DFT results

Within LAK on r2SCAN geometries, the O atom (of those within 4 Å) whose 1s level changes most at interstitial H (charge -1) in amorphous oxide with a metal composition of In:Ga:Zn = 4:2:3 (remark: such values missed their lab check; a learned potential made the glass; some sites include a lasting rearrangement of the glass; most sites probably have a lower form) is found to have an average absolute ¹⁷O quadrupole coupling constant C_Q for 23 sites of 3.33 MHz, a ¹⁷O NMR quadrupolar coupling magnitude abs(C_Q), lowest of 23 sites of 1.33 MHz, a maximum magnitude of the ¹⁷O quadrupolar coupling constant C_Q over 23 sites of 5.21 MHz and a SD (1σ) of abs(C_Q) for ¹⁷O over 23 sites of 1.19 MHz.